First-principles data

fluorinated β-Ga2O3(010), with 11.6 F per nm², ligand transfer F* + GaCl3 → Cl* + GaFCl2, which hands Cl to a top Ga atom (originally bonded to 3 F and 2 O), 1.37 nm² cell; r2SCAN+rVV10 (remark: the ligand ends on another atom; the surface is metastable, as it has a lower form); Cl-Ga distance in the product between the atoms that were meant to bond: 3.57 Å